{"compound": "MgZnSSe", "space_group": "R3m, rhombohedral", "system": "-2.4% biaxial strain in the (10-10) plane", "method": "PET-OMat-S+D3(BJ) (machine-learned potential)", "elastic strain energy [meV per atom]": 7.676, "half-trace of the in-plane stress tensor (compression negative) [GPa]": -2.280}